Simulation summary

* amorphous indium gallium oxide with an atomic In:Ga ratio of 1:5, O atom (bonded to 1 In and 2 Ga at 1.81 to 2.22 Å), defect-free quenched configuration #6: r2SCAN (remark: such values missed their lab check; a learned potential made the glass) oxygen-17 quadrupolar coupling C_Q 5.20 MHz, quadrupolar asymmetry 0.47
* amorphous indium gallium oxide with an atomic In:Ga ratio of 1:1, O atom (bonded to 2 In and 2 Ga; to 1 In and 2 Ga without the defect; 3.15 Å from the defect) at an O vacancy holding two H (charge 0; as two H on metals; the missing O was bonded to 2 In and 1 Ga; nearest metals Ga at 1.7 Å, In at 2.2 Å, In at 2.2 Å, In at 3.6 Å and Ga at 3.7 Å): r2SCAN (remark: such values missed their lab check; a learned potential made the glass) oxygen-17 quadrupolar coupling C_Q 3.62 MHz, quadrupolar asymmetry 0.44
* non-crystalline In–Ga–Zn oxide with [In]:[Ga]:[Zn] = 1:3:6, O atom (bonded to 1 Ga and 2 Zn; 3.54 Å from the defect) at an O vacancy (charge 0; the missing O was bonded to 2 Ga and 1 Zn; nearest metals Ga at 1.5 Å, Ga at 1.6 Å, Zn at 2.4 Å, Ga at 3.3 Å and Zn at 3.5 Å): HSE06 on r2SCAN geometries (remark: such values missed their lab check; a learned potential made the glass) oxygen-17 quadrupolar coupling C_Q 4.69 MHz
* amorphous gallium zinc oxide with an atomic Ga:Zn ratio of 5:1, O atom (bonded to 3 Ga; 2.18 Å from the defect) at an O vacancy holding one H (charge +1; as H on metal; the missing O was bonded to 3 Ga; nearest metals Ga at 1.6 Å, Ga at 1.9 Å, Ga at 2.3 Å, Ga at 3.2 Å and Ga at 3.6 Å): HSE06 on r2SCAN geometries (remark: such values missed their lab check; a learned potential made the glass; includes a lasting rearrangement of the glass) oxygen-17 quadrupolar coupling C_Q 5.61 MHz
* amorphous Ga2O3, O atom (bonded to 3 Ga; 3.57 Å from the defect) at an O vacancy (charge +2; the missing O was bonded to 3 Ga; nearest metals Ga at 1.9 Å, Ga at 2.2 Å, Ga at 2.9 Å, Ga at 3.0 Å and Ga at 3.2 Å): HSE06 on r2SCAN geometries (remark: such values missed their lab check; a learned potential made the glass; includes a lasting rearrangement of the glass) oxygen-17 quadrupolar coupling C_Q -4.16 MHz
* non-crystalline In–Ga–Zn oxide with [In]:[Ga]:[Zn] = 1:4:1, O atom (bonded to 1 In, 1 Ga and 1 Zn at 1.84 to 2.00 Å), defect-free quenched configuration #6: r2SCAN (remark: such values missed their lab check; a learned potential made the glass) oxygen-17 quadrupolar coupling C_Q 5.35 MHz, quadrupolar asymmetry 0.27
* non-crystalline In–Ga–Zn oxide with [In]:[Ga]:[Zn] = 1:1:4, O atom (bonded to 4 Zn; 3.41 Å from the defect) at an O vacancy (charge 0; the missing O was bonded to 1 In and 2 Zn; nearest metals Zn at 1.6 Å, Zn at 1.7 Å, In at 1.8 Å, Zn at 2.8 Å and In at 3.0 Å): HSE06 on r2SCAN geometries (remark: such values missed their lab check; a learned potential made the glass) oxygen-17 quadrupolar coupling C_Q 1.86 MHz
* amorphous In-Ga oxide (In:Ga = 2:1), O atom (bonded to 1 In and 2 Ga; 3.25 Å from the defect) at interstitial H (charge -1; as H on metal; nearest metals In at 1.8 Å, In at 2.0 Å, In at 3.0 Å, In at 3.4 Å and Ga at 3.5 Å): HSE06 on r2SCAN geometries (remark: such values missed their lab check; a learned potential made the glass; usually not the lowest form at this charge; includes a lasting rearrangement of the glass) oxygen-17 quadrupolar coupling C_Q 5.32 MHz
* amorphous indium zinc oxide with an atomic In:Zn ratio of 1:2, O atom (bonded to 4 Zn; to 1 In and 4 Zn without the defect; 2.50 Å from the defect) at an O vacancy (charge +2; the missing O was bonded to 3 Zn; nearest metals Zn at 2.1 Å, Zn at 2.2 Å, Zn at 2.8 Å, Zn at 2.8 Å and Zn at 3.2 Å): HSE06 on r2SCAN geometries (remark: such values missed their lab check; a learned potential made the glass) oxygen-17 quadrupolar coupling C_Q -1.90 MHz
* amorphous indium zinc oxide with an atomic In:Zn ratio of 1:3, O atom (bonded to 1 In and 2 Zn; to 2 In and 1 Zn without the defect; 3.67 Å from the defect) at interstitial H (charge -1; as a hydroxyl; nearest metals In at 2.5 Å, Zn at 2.5 Å, Zn at 2.6 Å, Zn at 2.6 Å and Zn at 2.7 Å): HSE06 on r2SCAN geometries (remark: such values missed their lab check; a learned potential made the glass; it may ionize in a larger cell; metals trap two of the electrons, and in HSE06 such forms are almost never as stable as charge +1; includes a lasting rearrangement of the glass) oxygen-17 quadrupolar coupling C_Q -5.20 MHz
* amorphous indium zinc oxide with an atomic In:Zn ratio of 2:1, O atom (bonded to 1 In and 3 Zn; 3.90 Å from the defect) at an O vacancy (charge +2; the missing O was bonded to 2 In and 1 Zn; nearest metals In at 2.4 Å, Zn at 2.6 Å, In at 2.8 Å, In at 3.0 Å and In at 3.1 Å): LAK on r2SCAN geometries (remark: such values missed their lab check; a learned potential made the glass) oxygen-17 quadrupolar coupling C_Q -3.09 MHz
* non-crystalline In–Ga–Zn oxide with [In]:[Ga]:[Zn] = 5:1:3, O atom (bonded to 4 In; 3.47 Å from the defect) at an O vacancy (charge +2; the missing O was bonded to 2 In and 2 Zn; nearest metals Zn at 1.8 Å, Zn at 2.0 Å, In at 2.4 Å, In at 2.4 Å and Ga at 3.1 Å): LAK on r2SCAN geometries (remark: such values missed their lab check; a learned potential made the glass; includes a lasting rearrangement of the glass) oxygen-17 quadrupolar coupling C_Q -3.56 MHz
* amorphous indium gallium oxide with an atomic In:Ga ratio of 1:2, O atom (bonded to 1 In and 2 Ga at 1.82 to 2.15 Å), defect-free quenched configuration #4: r2SCAN (remark: such values missed their lab check; a learned potential made the glass) oxygen-17 quadrupolar coupling C_Q 4.89 MHz, quadrupolar asymmetry 0.36
* non-crystalline In–Ga–Zn oxide with [In]:[Ga]:[Zn] = 1:2:1, O atom (bonded to 2 Ga and 1 Zn; 3.43 Å from the defect) at an O vacancy (charge 0; the missing O was bonded to 2 Ga and 1 Zn; nearest metals Ga at 1.6 Å, Ga at 1.9 Å, Zn at 2.6 Å, Ga at 3.0 Å and Ga at 3.1 Å): r2SCAN (remark: such values missed their lab check; a learned potential made the glass) oxygen-17 quadrupolar coupling C_Q 5.50 MHz, quadrupolar asymmetry 0.46
* non-crystalline In–Ga–Zn oxide with [In]:[Ga]:[Zn] = 5:1:6, O atom (bonded to 1 In and 3 Zn; 3.94 Å from the defect) at interstitial H (charge -1; as H on metal; nearest metals Zn at 1.6 Å, In at 2.0 Å, Zn at 2.4 Å, Zn at 2.6 Å and Zn at 3.2 Å): LAK on r2SCAN geometries (remark: such values missed their lab check; a learned potential made the glass; usually not the lowest form at this charge; includes a lasting rearrangement of the glass) oxygen-17 quadrupolar coupling C_Q 2.37 MHz
* non-crystalline In–Ga–Zn oxide with [In]:[Ga]:[Zn] = 2:3:1, O atom (bonded to 1 In and 2 Ga; 3.67 Å from the defect) at interstitial H (charge -1; as a hydroxyl; nearest metals Ga at 2.4 Å, Ga at 2.8 Å, Zn at 2.8 Å, In at 2.9 Å and In at 3.1 Å): r2SCAN (remark: such values missed their lab check; a learned potential made the glass; it may ionize in a larger cell; metals trap two of the electrons, and in HSE06 such forms are almost never as stable as charge +1; includes a lasting rearrangement of the glass) oxygen-17 quadrupolar coupling C_Q 5.20 MHz, quadrupolar asymmetry 0.39